DFT results

[PBEsol (partly with r2SCAN force constants) + T-matrix and Boltzmann transport] beta-Si₃N₄, C at the Si position (CSi), 1×10²⁰ cm⁻³ defects in the -2 charge state, C displaced from the lattice site on relaxation, without phonon–carrier scattering (remark: the same calculation in r2SCAN missed its lab check on dopants that give free carriers; the defect's scattering is probably a little low; this method makes the pure crystal's conductivity far too high): lattice thermal conductivity at 300 K (perpendicular to c) = 71.9 W/(m K), lattice thermal conductivity at 300 K (along c) = 130 W/(m K)